Computed values

r2SCAN+rVV10 predicts that an O atom (bonded to O and 2 Ti of the surface) of adsorbed atomic O on clean anatase TiO2(101) surface (coverage 0.86 per nm²) has an O–O bond length to the surface of 1.44 Å, a min. O-Ti bond length (to surface) of 2.01 Å, a longest O–Ti bond length to the surface of 2.02 Å and a perpendicular height above the outermost heavy atom of the adsorbate-free substrate of 0.1 Å.